Within r2SCAN+rVV10, $\mathrm{V_{W}}^{0}$ (site 2 of 4) in W$_{4}$TaS$_{9}$Te (space group R3m, no. 160) (45-site supercell) is found to have an average outward relaxation of the first-neighbor shell around the defect of 0.040 Å and a maximum atomic displacement in the host lattice of 0.364 Å.
$\mathrm{Nb_{Mn}}^{0}$ (site 1 of 4) in Ru$_{3}$Mn$_{8}$Nb (space group P3m1, no. 156) (36-site supercell) was studied in r²SCAN, where its average outward relaxation of the first-neighbor shell around the defect equals 0.082 Å and its maximum atomic displacement in the host lattice equals 0.102 Å.
$\mathrm{V_{Ta}}^{0}$ (site 1 of 3) in Ta$_{3}$Ti$_{5}$C$_{4}$ (space group Cm, no. 8) (24-site supercell) was studied in r²SCAN, where its average outward relaxation of the first-neighbor shell around the defect equals 0.029 Å and its maximum atomic displacement in the host lattice equals 0.093 Å.
Within r²SCAN, $\mathrm{V_{Pt}}^{0}$ (site 2 of 3) in Pt$_{5}$Co$_{3}$ (space group Cmmm, no. 65) (32-site supercell) is found to have an average outward relaxation of the first-neighbor shell around the defect of -0.057 Å and a maximum atomic displacement in the host lattice of 0.072 Å.
Within GGA-PBEsol, a neutral F vacancy in BiCrF6 (space group R-3) (32-atom cell) is found to have an average outward relaxation of the first-neighbor shell around the defect of -0.026 Å and a maximum atomic displacement in the host lattice of 0.391 Å.
Within GGA-PBEsol, a neutral Mg vacancy (site 2 of 2) in MgZnSe2 (space group Cm) (under +0.8% of biaxial strain in the (10-10) plane ({211} on the underlying cubic axes), 32-atom cell) is found to have an average outward relaxation of the first-neighbor shell around the defect of -0.126 Å and a maximum atomic displacement in the host lattice of 0.169 Å.
$\mathrm{V_{Ru}}^{0}$ (site 3 of 3) in Al$_{4}$CuRu$_{3}$ (space group P4/mmm, no. 123) (32-site supercell) was studied in r²SCAN, where its average outward relaxation of the first-neighbor shell around the defect equals -0.004 Å and its maximum atomic displacement in the host lattice equals 0.091 Å.
$\mathrm{Y_{Al}}^{0}$ (5-fold site) in Al$_{4}$AuPdY$_{2}$ (space group Amm2, no. 38) (32-site supercell) was studied in r²SCAN, where its average outward relaxation of the first-neighbor shell around the defect equals 0.104 Å and its maximum atomic displacement in the host lattice equals 0.191 Å.
$\mathrm{Pt_{Pd}}^{0}$ in Pd$_{2}$PtSc (space group P4/mmm, no. 123) (32-site supercell) was studied in r²SCAN, where its average outward relaxation of the first-neighbor shell around the defect equals 0.001 Å and its maximum atomic displacement in the host lattice equals 0.016 Å.
$\mathrm{Ag_{P}}^{0}$ in Cd$_{3}$AgPS$_{6}$ (space group Cc, no. 9) (44-site supercell) was studied in r²SCAN, where its average outward relaxation of the first-neighbor shell around the defect equals 0.440 Å and its maximum atomic displacement in the host lattice equals 1.335 Å.
Within r2SCAN+D3(BJ), $\mathrm{V_{Ga}}^{0}$ (site 1 of 4) in Ga$_{4}$In$_{4}$SeTe$_{7}$ (space group Pm, no. 6) (32-site supercell) is found to have an average outward relaxation of the first-neighbor shell around the defect of -0.575 Å and a maximum atomic displacement in the host lattice of 1.632 Å.
A neutral Br vacancy (3-fold site) in KAuBr6 (space group P-1) (32-atom cell) was studied in r²SCAN, where its average outward relaxation of the first-neighbor shell around the defect equals 0.016 Å and its maximum atomic displacement in the host lattice equals 0.361 Å.
A neutral Au vacancy in Mg4RhAu2Ag (space group R-3m) (32-atom cell) was studied in r²SCAN, where its average outward relaxation of the first-neighbor shell around the defect equals -0.011 Å and its maximum atomic displacement in the host lattice equals 0.154 Å.
A neutral Al-on-Cu antisite in Pt2CuAl6 (space group Immm) (36-atom cell) was studied in r²SCAN, where its average outward relaxation of the first-neighbor shell around the defect equals 0.121 Å and its maximum atomic displacement in the host lattice equals 0.122 Å.
Within r2SCAN+rVV10, $\mathrm{V_{Se}}^{0}$ (site 2 of 9) in Pt$_{5}$Se$_{9}$Te (space group P1, no. 1) (30-site supercell) is found to have an average outward relaxation of the first-neighbor shell around the defect of 0.020 Å and a maximum atomic displacement in the host lattice of 0.108 Å.
$\mathrm{V_{Mn}}^{0}$ in GaMn$_{2}$Ta (space group Fm$\bar{3}$m, no. 225) (32-site supercell) was studied in GGA-PBEsol, where its average outward relaxation of the first-neighbor shell around the defect equals -0.067 Å and its maximum atomic displacement in the host lattice equals 0.072 Å.
Within r²SCAN, $\mathrm{S_{Hg}}^{0}$ in HgCdBeS$_{3}$ (space group P3m1, no. 156) (24-site supercell) is found to have an average outward relaxation of the first-neighbor shell around the defect of -0.050 Å and a maximum atomic displacement in the host lattice of 0.362 Å.
Within r²SCAN, a neutral Co vacancy in Sr2CoZnO2Se2 (space group Cm) (32-atom cell) is found to have an average outward relaxation of the first-neighbor shell around the defect of 0.347 Å and a maximum atomic displacement in the host lattice of 0.348 Å.
A neutral Hf-on-V antisite (next to 3 Se and 3 Te) in Hf3V2Se9Te (space group P3m1) (45-atom cell) was studied in rVV10, where its average outward relaxation of the first-neighbor shell around the defect equals 0.112 Å and its maximum atomic displacement in the host lattice equals 0.127 Å.
$\mathrm{V_{Zn}}^{0}$ in ZnNi$_{6}$Ru (space group P4/mmm, no. 123) (32-site supercell) was studied in r²SCAN, where its average outward relaxation of the first-neighbor shell around the defect equals -0.061 Å and its maximum atomic displacement in the host lattice equals 0.071 Å.
Within r²SCAN, $\mathrm{V_{Ga}}^{0}$ (site 1 of 5) in Ga$_{7}$Ca$_{2}$Ge (space group P$\bar{4}$m2, no. 115) (30-site supercell) is found to have an average outward relaxation of the first-neighbor shell around the defect of -0.128 Å and a maximum atomic displacement in the host lattice of 0.131 Å.
Within r²SCAN, $\mathrm{Co_{Sn}}^{0}$ in BiSnCoLa$_{4}$ (space group P2$_{1}$/m, no. 11) (28-site supercell) is found to have an average outward relaxation of the first-neighbor shell around the defect of -0.081 Å and a maximum atomic displacement in the host lattice of 0.569 Å.
$\mathrm{V_{Ge}}^{0}$ (site 5 of 5) in Si$_{6}$CGe$_{5}$ (space group Pm, no. 6) (24-site supercell) was studied in r²SCAN, where its average outward relaxation of the first-neighbor shell around the defect equals -0.621 Å and its maximum atomic displacement in the host lattice equals 2.442 Å.
$\mathrm{V_{Pt}}^{0}$ in ZnPt$_{2}$Y (space group P4/mmm, no. 123) (32-site supercell) was studied in r²SCAN, where its average outward relaxation of the first-neighbor shell around the defect equals -0.038 Å and its maximum atomic displacement in the host lattice equals 0.231 Å.
Within r²SCAN, $\mathrm{V_{Ni}}^{0}$ (4-fold site) in Ga$_{4}$Ni$_{3}$CoY$_{2}$ (space group P$\bar{4}$m2, no. 115) (30-site supercell) is found to have an average outward relaxation of the first-neighbor shell around the defect of -0.263 Å and a maximum atomic displacement in the host lattice of 0.332 Å.
A neutral Te vacancy in Hg2STe (space group I-42d) (32-atom cell) was studied in GGA-PBEsol, where its average outward relaxation of the first-neighbor shell around the defect equals -0.132 Å and its maximum atomic displacement in the host lattice equals 1.108 Å.
$\mathrm{V_{Ba}}^{0}$ (site 2 of 2) in Ba$_{3}$SSe$_{2}$ (space group C2/c, no. 15) (36-site supercell) was studied in r²SCAN, where its average outward relaxation of the first-neighbor shell around the defect equals 0.172 Å and its maximum atomic displacement in the host lattice equals 0.280 Å.
$\mathrm{Ca_{Sn}}^{0}$ in SnAuLaCa (space group F$\bar{4}$3m, no. 216) (32-site supercell) was studied in r²SCAN, where its average outward relaxation of the first-neighbor shell around the defect equals 0.163 Å and its maximum atomic displacement in the host lattice equals 0.573 Å.
Within r²SCAN, $\mathrm{V_{Ti}}^{0}$ (site 2 of 2) in Ti$_{4}$HfC$_{5}$ (space group R$\bar{3}$m, no. 166) (40-site supercell) is found to have an average outward relaxation of the first-neighbor shell around the defect of 0.067 Å and a maximum atomic displacement in the host lattice of 0.068 Å.
Within r²SCAN, $\mathrm{V_{Hg}}^{0}$ (site 3 of 3) in Hg$_{5}$Cd$_{2}$Te$_{7}$ (space group I$\bar{4}$m2, no. 119) (28-site supercell) is found to have an average outward relaxation of the first-neighbor shell around the defect of -0.275 Å and a maximum atomic displacement in the host lattice of 0.291 Å.
Within r²SCAN, $\mathrm{V_{As}}^{0}$ in Au$_{3}$Na$_{2}$KAs$_{2}$ (space group R$\bar{3}$m, no. 166) (32-site supercell) is found to have an average outward relaxation of the first-neighbor shell around the defect of 0.056 Å and a maximum atomic displacement in the host lattice of 0.217 Å.
$\mathrm{S_{Se}}^{0}$ in Cd$_{2}$SSe (space group Pmmn, no. 59) (32-site supercell) was studied in HSE, where its average outward relaxation of the first-neighbor shell around the defect equals -0.055 Å and its maximum atomic displacement in the host lattice equals 0.064 Å.